crystal & space group & functional & remark & highest-frequency Γ mode without LO–TO splitting [cm⁻¹] \\
\hline
Ba1 F6 Ti1 & Fm-3m & PET-MAD-S 1.6 (machine-learned potential) & without LO-TO splitting & 637 \\